DFT results

1. CaMn2As2 (P-3m1), Te substituting for As (TeAs), 1 in 12: r²SCAN+rVV10 (remark: doubtful) net spin magnetic moment per cell 0.253 μ_B, highest spin moment of any atom 4.228 μ_B
2. Sc2Ga3Al3N8 (Pm), neutral Al-on-Ga antisite defect (AlGa) (site 1 of 3), 32-atom cell, from the pure elements: PBEsol E_form -1.70 eV